First-principles data

| Formula | Symmetry | Case | Theory | Result |
|---|---|---|---|---|
| CoH6K2Zn | P-3m1, no. 164 | - | r²SCAN | transverse speed of sound in a polycrystal 2.668 km/s; elastic Debye temperature 376.7 K |
| Al4Hf5 | P63/mcm, no. 193 | - | PET-OMat-S (machine-learned potential) | formation energy -0.33 eV/atom |
| HfPd4Ti | P42/mmc, no. 131 | - | r²SCAN | formation energy -0.75 eV/atom |
| Au6ScZn | Cm, no. 8 | - | HSE | calculated band gap 0.00 eV |
| GaHSiSr | P3m1, no. 156 | (10-10) plane strained biaxially by -2.4% | GGA-PBEsol | lowest optical phonon at the zone centre (negative if imaginary) 137.6 cm⁻¹ |
| V3Cr4 | R-3 | - | optB88-vdW | density of states within about 0.4 eV of the Fermi level 0.868 states/eV per atom |
| C4NTi5 | Immm, no. 71 | (010) plane strained biaxially by +0.75% | r²SCAN | volume 10.1 Å³/atom |
| SeS2 | P-3m1 | - | TASK | calculated band gap 1.08 eV |
| Ga4Pd2Sc | R-3m, no. 166 | uniaxial strain ∥ [11-20]: +2%, transverse dimensions constant | HSE | calculated band gap 0.00 eV |
| YAu4Ag2 | I4/mmm | +2% biaxial strain in the (001) plane, other dimensions held | GGA-PBEsol | density of states within about 0.2 eV of the Fermi level 0.518 states/eV per atom; energy relative to the unstrained cell 12.10 meV/atom; mean in-plane stress, positive in tension 4.987 GPa |
| CdHg2S4Zn | P3m1, no. 156 | - | AM05 | elastic constant C13 46.41 GPa; elastic constant C33 108.7 GPa; elastic constant C44 15.10 GPa; Poisson's ratio (Hill average) 0.373; longitudinal speed of sound in a polycrystal 3.724 km/s; transverse speed of sound in a polycrystal 1.675 km/s |
| VWS3Se | P3m1 | - | PBEsol+SOC | density of states within about 0.4 eV of the Fermi level 0.303 states/eV per atom; largest spin moment on one atom 0.807 μB; largest orbital moment on one atom, in size 0.003 μB |